According to optB88-vdW, the (001) surface of VW2Si6 (space group C222) (12.9 Å film) has a work function of 4.58 eV.
According to DFT (PBEsol), a neutral Ba vacancy in BaPd2Ga (space group Pmmn) (32-atom cell, from the pure elements) has a formation energy of 3.32 eV.